Calculated properties

ordered Rb0.5K0.5Br0.5I0.5(110) surface (P4/mmm, no. 123), d_slab = 6.9 Å
functional: HSE06+D3(BJ)
ionisation energy: 6.52 eV